{"formula": "free-standing ZrO2 slab (parent phase: monoclinic P21/c, orientation: (-111), cation layers: 6)", "case": "2×1 supercell, non-passivated, 2 La_Zr and 1 V_O in each 89 Å² cell, dopants placed in the outermost cation layer", "xc": "r2SCAN+rVV10", "remark": "not checked against measurements; the k-mesh can miss a band edge", "dopant-side surface ionization potential [eV]": 6.10, "ionization potential on the side away from the dopants [eV]": 6.85, "electron affinity χ on the dopant side [eV]": 2.21, "electron affinity (E_vac − E_C), far face [eV]": 2.96, "calculated electronic band gap (counting any surface states) [eV]": 3.9}
{"formula": "free-standing Hf0.5Zr0.5O2 slab (parent phase: antipolar orthorhombic Pbca, orientation: (100), cation layers: 6)", "case": "hkl relative to a 10.0 Å × 5.2 Å × 5.1 Å cell, alternating Hf and Zr cation planes, each surface covered with 2 NH3 per 27 Å² cell", "xc": "one-shot HSE06 on r2SCAN+rVV10 orbitals and geometries", "remark": "this method missed its lab check; sensitive to the arrangement of H; the k-mesh can miss a band edge", "ionization energy (IE) from the bulk VBM to the mean vacuum level of the two faces [eV]": 5.39}
{"formula": "free-standing Hf0.5Zr0.5O2 slab (parent phase: monoclinic P21/c, orientation: (-111), cation layers: 6)", "case": "Hf and Zr in alternate planes, with 2 H2O taken up on each face, doped with 2 La for Hf and 1 O vacancy per 44 Å² cell, dopants in the middle layers", "xc": "one-shot HSE06 on r2SCAN+rVV10 orbitals and geometries", "remark": "not checked against measurements; sensitive to the arrangement of H; the k-mesh can miss a band edge", "surface ionization energy, face with the higher undoped-film vacuum level [eV]": 7.12, "ionisation energy at the face with the lower vacuum level before doping [eV]": 7.40, "electron affinity of the surface that had the higher vacuum level before doping [eV]": 2.24, "electron affinity at the face with the lower vacuum level before doping [eV]": 2.52, "calculated electronic band gap (counting any surface states) [eV]": 4.9}
{"formula": "slab model of the orthorhombic Pca21 HfO2 (100) surface (free-standing, 6 cation layers)", "case": "polar axis c, 1×2 cell, bare, doped with 1 N for O and 1 F for O per 51 Å² cell, dopants in the second cation layer", "xc": "one-shot HSE06 on r2SCAN+rVV10 orbitals and geometries", "remark": "not checked against measurements; the doped film is only metastable; the k-mesh can miss a band edge", "dopant-side surface ionization potential [eV]": 7.94, "ionization potential on the side away from the dopants [eV]": 8.36, "electron affinity χ on the dopant side [eV]": 2.86, "electron affinity (E_vac − E_C), far face [eV]": 3.28, "calculated electronic band gap (counting any surface states) [eV]": 5.1}